DFT results

Within DFT (r2SCAN), Mo5Ge3 in I4/mcm is found to have a formation enthalpy of -0.10 eV atom⁻¹.
K2CuSb in Cmcm (temperature: 300, doping: 18) was studied in DFT (r2SCAN), where its Fermi surface complexity factor at an electron concentration of 10¹⁸ cm⁻³ and 300 K equals 1.2, its thermoelectric power factor (PF) anisotropy ratio, best/worst axis, with electron doping optimized for the best axis (T = 300 K) equals 4.3, its hole complexity factor at p = 10¹⁸ cm⁻³ and T = 300 K equals 0.90 and its p-type power factor anisotropy at room temperature (best-axis peak over worst-axis value at the same doping) equals 11.5.
Within r²SCAN+rVV10, Pb2SiO3Cl2 in I4/m is found to have a magnetic moment of 0.00 μB/atom.
Within DFT (r2SCAN), Cs4LaTaP4 in I222 is found to have a theoretical density of 4.04 g/cm3, an energy relative to competing phases of 66 meV per atom and a cohesion energy of 3.61 eV atom⁻¹.
Within DFT (r2SCAN), Na5InS4 in C2 is found to have a formation enthalpy of -1.19 eV atom⁻¹.
Within DFT (r2SCAN), KFeHgAs in P4/nmm is found to have a magnetic moment of 0.00 μB/atom.
Within DFT (r2SCAN), Na2Mn2Cl3F3 in R32 is found to have a magnetic moment of 0.00 μB/atom.
Within r²SCAN+rVV10, V2OF5 in P1 is found to have a computed bandgap of 0.62 eV.